Simulation summary

* In5Ga2P6As (space group R3m, rhombohedral): GGA-PBEsol (remark: doubtful: the gap is so narrow that the bands may be crossed or inverted) calculated minimum vertical band gap 0.125 eV
* LiNiO2 (space group I41/amd): GGA-PBEsol cell volume per atom 8 Å³/atom
* NbW3S7Se (space group P3m1, trigonal), (0001)-plane biaxial strain: -1.5%: rev-vdW-DF2 density of states within about 0.4 eV of the Fermi energy 0.229 states/eV per atom, E(ε) − E(0) 7.708 meV atom⁻¹, average of the two in-plane principal stresses (tension taken as positive) -4.329 GPa
* Cu2SO3 (space group P2_1/c, monoclinic): HSE calculated electronic band gap 3.4 eV
* Mg2CuGaSe4 (space group I-4, tetragonal), P = 4 GPa: HSE cell volume per atom 23 Å³/atom
* CaIr2In7 (space group I4/mmm): MS-PBEl (remark: doubtful: it includes the strain energy of another functional's geometry) E_form -0.3 eV per atom
* WNbO4 (space group I41md): r²SCAN ρ_calc 8.208 g/cm3, ⟨dNN⟩ 1.997 Å, a-axis length 6.942 Å, c-axis length 5.722 Å, mean distance d_avg of the 6 nearest atoms from the Nb site 2.071 Å
* HfV2Te4 (space group Cm): HSE calculated minimum vertical band gap 0.509 eV, maximum spin magnetic moment on a single atom 2.560 Bohr magnetons